Computed values

When Ga$_2$InSc$_3$N$_6$ (C2) is calculated with PET-MAD-S 1.6 (machine-learned potential), the Hill shear modulus is 118.2 GPa, the E$_{VRH}$ is 299.4 GPa, the Poisson's ratio (Hill) is 0.267, the polycrystalline longitudinal sound velocity is 7.863 km s⁻¹, the v$_t$ (polycrystal) is 4.435 km s⁻¹ and the Debye temperature derived from elastic moduli is 662.5 K.
We ran SevenNet-l3i5 (machine-learned potential) on ordered ZnTe$_{0.75}$Se$_{0.25}$ (Pm-3m) and found that its Hill shear modulus is 25.51 GPa, its E$_{VRH}$ is 66.66 GPa, its single-crystal elastic constant C11 is 94.40 GPa, its single-crystal elastic constant C12 is 38.99 GPa and its single-crystal elastic constant C44 is 24.14 GPa.
When SnGe (F-43m) is calculated with SevenNet-0 (machine-learned potential), the Hill shear modulus is 11.67 GPa, the E$_{VRH}$ is 31.98 GPa, the total energy per atom referenced to the wurtzite (B4) structure is -0.13 meV/atom, the Poisson's ratio (Hill) is 0.371, the theoretical Vickers hardness (H$_v$, empirical model) is 1.761 GPa and the polycrystalline longitudinal sound velocity is 3.273 km s⁻¹.
We ran Stillinger-Weber (force field) on ordered Zn$_{0.875}$Hg$_{0.125}$Se$_{0.75}$Te$_{0.25}$ (Amm2) and found that its Hill shear modulus is 29.84 GPa and its E$_{VRH}$ is 78.27 GPa.
We ran PET-MAD-S 1.6 (machine-learned potential) on AlYN$_2$ (P-4m2) and found that its Hill shear modulus is 41.65 GPa, its E$_{VRH}$ is 114.1 GPa, its single-crystal elastic constant C11 is 242.6 GPa, its single-crystal elastic constant C12 is 79.77 GPa, its single-crystal elastic constant C13 is 135.3 GPa and its single-crystal elastic constant C33 is 146.5 GPa.
When InGaAl8P10 (Cm) is calculated with PET-MAD-S 1.6 (machine-learned potential), the Hill shear modulus is 45.42 GPa, the E$_{VRH}$ is 114.1 GPa, the Poisson's ratio (Hill) is 0.256, the theoretical Vickers hardness (H$_v$, empirical model) is 6.859 GPa, the polycrystalline longitudinal sound velocity is 7.020 km s⁻¹ and the v$_t$ (polycrystal) is 4.019 km s⁻¹.
We ran MACE-MPA-0 (machine-learned potential) on CuCd$_2$MgO$_4$ (P3m1) and found that its Hill shear modulus is 20.89 GPa, its E$_{VRH}$ is 58.34 GPa, its single-crystal elastic constant C11 is 124.8 GPa, its single-crystal elastic constant C12 is 78.60 GPa, its single-crystal elastic constant C13 is 70.36 GPa and its single-crystal elastic constant C33 is 160.5 GPa.
When AlCu2InO4 (P-3m1) is calculated with MACE-MPA-0 (machine-learned potential), the Hill shear modulus is 42.73 GPa, the E$_{VRH}$ is 115.5 GPa, the single-crystal elastic constant C11 is 172.8 GPa, the single-crystal elastic constant C12 is 81.48 GPa, the single-crystal elastic constant C13 is 87.89 GPa and the single-crystal elastic constant C33 is 378.4 GPa.